B on Si's site next to O on C's site in 4H-SiC [P63mc] (in its lowest form at each charge) was studied in DFT (r2SCAN) (remark: not checked against measurements), where its trace of the relaxation volume tensor for q = +1, E$_{F}$ at the VBM equals -6.4 Å³, its relaxation volume (charge state +1, electron reservoir at the CBM) equals -6.1 Å³, its linear strain dependence of the formation energy under in-plane biaxial tension on (001), defect charge +1, Fermi level pinned at the valence band edge equals 76 meV/%, its strain derivative of the defect formation energy for uniaxial stress along [100] (tensile strain positive), charge state +1, E$_{F}$ at the VBM, minimum over defect orientations equals -13 meV/% and its maximum strain derivative of the defect formation energy over orientations, uniaxial tension along [100], charge state +1, Fermi level at the VBM equals 117 meV/%.
the gas-phase dissociative ionization e⁻ + HfCl3(OtBu) → HfCl3⁺ + OtBu + 2 e⁻ was studied in r2SCAN-D4//ωB97X-D3(BJ) (remark: not checked against measurements), where its 0 K thermochemical limit for the reaction equals 13.14 eV.
The reaction Cl* + H* → HCl(g) (recombinative desorption) at the two atoms of one dimer (Si-Cl and Si-H) on Si(001)-(2×1) with H on the surrounding sites and one subsurface Sb atom right under the reaction site (surface cell area 2.36 nm²) was studied in HSE06-D3(BJ)//r2SCAN+rVV10 (remark: not checked against measurements), where its reaction energy to the separated products equals 1.92 eV, its reaction energy to the adsorbed products, before desorption equals 1.77 eV and its desorption energy of the gaseous product equals 0.15 eV.
Within DFT-LDA, wurtzite-type AlN with zinc substituted on 16.7% and silicon on 16.7% of the cation sites ((0001) film, 0% biaxial strain, one Al$_{32}$Zn$_{8}$Si$_{8}$N$_{48}$ SQS) (remark: not checked against measurements) is found to have a low-frequency dielectric constant for E ⊥ c, clamped cell of 8.83 and a static dielectric tensor component ε$_{33}$ at fixed strain of 10.05.
The etch step (*O)3SiF + H2O(g) → (*O)2SiF(OH) + *OH (H2O breaking the Si-O back bond) on hydroxylated α-cristobalite SiO$_{2}$(101) surface with a single-silanol density of 4.9 OH/nm² (surface unit cell of 1.63 nm²) was studied in r2SCAN+rVV10, where its ZPE correction to the activation energy from the adsorbed state equals -0.10 eV, its zero-point contribution to the energy of the transition state above the separated reactants equals 0.00 eV, its zero-point energy change upon adsorption prior to reaction equals 0.1 eV and its zero-point contribution to the reaction energy, referenced to the separated reactants and taken to the product equals 0.10 eV.
Within scalar-relativistic r2SCAN, an isolated pair of neutral Mo and Pd atoms (lowest electronic state found, classical scattering by the repulsive part of the potential, Pd striking Mo at rest, by laboratory energy) (remark: not checked against measurements) is found to have a −(1/N)(dE/dx)_n at E = 211 eV of 484 eV Å², a −(1/N)(dE/dx)_n at E = 633 eV of 960 eV Å², a −(1/N)(dE/dx)_n at E = 2109 eV of 1880 eV Å² and a −(1/N)(dE/dx)_n at E = 6327 eV of 3060 eV Å².
the reaction Ni(tmeda)Cl* → NiCl* + tmeda* on Ni-terminated δ-Ni2Si(100) (axes b < a < c) (tmeda: tetramethylethylenediamine) was studied in r2SCAN+rVV10//rev-vdW-DF2 (remark: the same calculation in rev-vdW-DF2 missed its lab check; the barrier may be far too high, as the path may not begin at the reactant's lowest pose), where its transition-state energy relative to the adsorbed reactant equals 0.56 eV.
Within LAK on r2SCAN geometries, an O atom (bonded to 1 In, 1 Ga and 1 Zn; 2.79 Å from the defect) at an O vacancy holding one H (charge -1; as H on metal; the missing O was bonded to 2 In and 1 Ga; nearest metals Zn at 1.5 Å, In at 1.9 Å, Zn at 2.1 Å, Zn at 2.6 Å and Ga at 3.0 Å) in a-InGaZnO$_{4}$ cooled at a rate of 270 × 10¹² K/s (remark: such values missed their lab check; a learned potential made the glass; metals trap two of the electrons, and in HSE06 such forms are almost never as stable as charge +1; includes a lasting rearrangement of the glass) is found to have a ¹⁷O C_Q of 5.70 MHz.
Within DFT (r2SCAN), O-site F in amorphous In-Ga mixed oxide ([In]:[Ga] = 1:2) (relative to half a molecule each of F$_{2}$ and O$_{2}$, electron chemical potential at the CBM, O site with original nearest neighbours Ga at 1.94, 1.97 Å and In at 2.19 Å) (remark: a learned potential made the glass; not checked against measurements; one site in one model) is found to have an E$_{form}$, charge state +1 of -1.45 eV.
oxygen vacancy with incorporated nitrogen near the interface between amorphous SiO$_{2}$ and the amorphous InGaZnO$_{4}$ beneath it (2.2 angstroms inside the InGaZnO$_{4}$ (amorphous) from interface 1) was studied in TASK (remark: one site in one model; a metastable level in HSE06; the glass itself may hold the carrier; the same calculation in HSE06 missed its lab check), where its thermodynamic transition level ε(0/-1) relative to the valence band maximum of amorphous InGaZnO$_{4}$ equals 0.87 eV.
an added Pd atom in a-Ti$_{42}$C$_{17}$N$_{41}$ (relaxed from the largest voids, site-averaged) was studied in RPBE on r2SCAN geometries (remark: the same calculation in r2SCAN missed its lab check; a learned potential made the glass; other atoms move most in some hops; some hops end in hardly any well; single hops understate the barrier to diffusion), where its lowest single-hop migration barrier equals 0.91 eV and its E$_{sol}$(TS) of the lowest-barrier hop, ref. bulk Pd equals 1.50 eV.
Vanadium replacing Zn in zinc(II) oxide (charge +3, defect conc. 1E20 cm-3, w/o free-carrier scattering) was studied in PBEsol (partly with r2SCAN force constants) + T-matrix and Boltzmann transport (remark: the same calculation in r2SCAN missed its lab check on dopants that give free carriers; the defect's scattering is probably a little low), where its κ$_{lat}$ perpendicular to c at room temperature equals 24.9 W/(m·K) and its phonon thermal conductivity parallel to the c-axis at room temperature equals 26.7 W/(m·K).
Within r2SCAN on HSE06 geometries, Cr on Hf's site in monoclinic HfO2 [P21/c] (charge +1, spin 1/2, about C1 symmetry, nucleus: Hf with 7 O at 2.05 to 2.28 Å, 3.32 Å from the atom with the most spin) is found to have a Voronoi spin population of the atom of 0.004 electrons.
Mg replacing Ga in Al7 Ga1 N8 [Cm] (atomically ordered alloy) was studied in hybrid DFT (HSE06) (remark: the host's gap may be too narrow; not checked against measurements), where its (0/1−) defect level above the top of the valence band equals 0.64 eV and its (0/1−) defect level below the bottom of the conduction band equals 4.59 eV.
Within DFT (r2SCAN), Ru Σ7 (0001) twist GB (hcp) with W (area per solute atom of 1.33 nm²) (remark: only its sign was checked against measurements) is found to have a Rice-Wang change in cleavage work per impurity atom (negative when embrittling), impurity at its minimum-energy site on either cleaved surface of -0.25 eV and a W$_{sep}$(segregated) − W$_{sep}$(clean), solute at the lowest-energy site on either fracture surface of -0.03 J/m^2.
Within r2SCAN-D4//ωB97X-D3(BJ), the gas-phase electron-impact dissociative ionization PbH + e⁻ → Pb⁺ + H + 2e⁻ (remark: not checked against measurements) is found to have a 0 K thermochemical limit for the reaction of 9.05 eV.